{"compound": "AlGaSnO5", "space_group": "P2/m", "method": "LAK", "electron effective mass [m_e]": 0.31}
{"compound": "spinel CdY2Se4", "method": "DFT (PBE)", "electron effective mass [m_e]": 0.15}
{"compound": "GaAl2BN4", "space_group": "P3m1", "method": "DFT (PBE)", "electron effective mass [m_e]": 0.33}
{"compound": "GeSn2N4", "space_group": "P21/m", "method": "DFT-LDA", "electron effective mass [m_e]": 0.13}